DFT results

A (112̄0)-oriented surface of CdHgSSe (P3m1) (thickness t = 8.4 Å) was studied in hybrid DFT (HSE06), where its calculated band gap equals 2.16 eV.

Within HSE06@PBE, Zr₂SnGeSi₂N₈ (Pm) is found to have a calculated band gap of 2.68 eV.

wulfenite (PbMoO4) (I41/a) was studied in PBE0@PBE, where its calculated band gap equals 4.50 eV.

Within DFT-LDA, a (110) film of LiAg2Ge (about 9 Å thick) is found to have a calculated band gap of 0.00 eV.